Calculated properties

triclinic LiLaSi<sub>2</sub>S<sub>6</sub> (P1) by HSE06 => calculated E<sub>g</sub> 3.36 eV
orthorhombic Rb<sub>2</sub>AuTl (Cmcm) by HSE06 => calculated E<sub>g</sub> 0.00 eV
trigonal La<sub>2</sub>Mg<sub>3</sub>N<sub>4</sub> (P-3m1) by HSE06 => calculated E<sub>g</sub> 1.95 eV
triclinic Rb<sub>2</sub>NaAs<sub>7</sub> (P1) by HSE06 => calculated E<sub>g</sub> 2.19 eV
monoclinic NaFe<sub>3</sub>O<sub>5</sub> (P2<sub>1</sub>) by PBE => calculated E<sub>g</sub> 1.13 eV
hexagonal KCaBi (P6<sub>3</sub>/mmc) by r2SCAN+rVV10 => calculated E<sub>g</sub> 0.46 eV
cubic double perovskite Sr<sub>2</sub>MnTeO<sub>6</sub> by HSE06 => calculated E<sub>g</sub> 2.37 eV
tetragonal HfTa<sub>2</sub>O<sub>6</sub> (P4<sub>2</sub>/mnm) by r2SCAN => calculated E<sub>g</sub> 0.25 eV
orthorhombic LiBiCl<sub>4</sub> (Cmmm) by HSE06 => calculated E<sub>g</sub> 3.34 eV
RbAgZn2Se3 (P42/mmc) by r2SCAN => calculated E<sub>g</sub> 0.45 eV
KCaCl3 (R3c) by DD-RSH-CAM => calculated E<sub>g</sub> 9.12 eV
Ca2CrRuO6 (R-3, No. 148) by r2SCAN+U => calculated E<sub>g</sub> 0.96 eV